SiC (carborundum) (space group F-43m), Si-site Ta at the 30° C-core Shockley partial, Burgers vector 1/6⟨112⟩, line along ⟨110⟩, glide plane (111), core structure: glide set, with its core atoms paired along the line, one defect per 12.3 Å of line; HSE06 on r2SCAN geometries (remark: not checked against measurements); thermodynamically stable defect charge state at the core, midgap Fermi level 1 e; thermodynamically stable defect charge state in bulk, midgap Fermi level 1 e; ε(+1/0) − E_VBM,bulk at the core 1.76 eV; ε(0/-1) − E_VBM,bulk at the core 1.76 eV
Si (elemental silicon) (space group Fd-3m), substitutional Ti on the Si site at the 90° Shockley partial dislocation, Burgers vector 1/6⟨112⟩, line along ⟨110⟩, glide plane (111), core structure: glide set, with the single-period reconstruction, one defect per 15.4 Å of line; HSE06 on r2SCAN geometries (remark: not checked against measurements); thermodynamically stable defect charge state at the core, midgap Fermi level 0.00 e; thermodynamically stable defect charge state in bulk, midgap Fermi level 0.00 e; ε(0/-1) − E_VBM,bulk at the core 0.93 eV; bulk defect level (0/-1) above Ev 0.96 eV